DFT results

* tetragonal InGaAlBP4 [I-4, tetragonal]: PET-MAD-S 1.6 (machine-learned potential) enthalpy of mixing ΔH_mix from the I-42m end members Ga2AlBP4 and In2AlBP4 6.507 meV/atom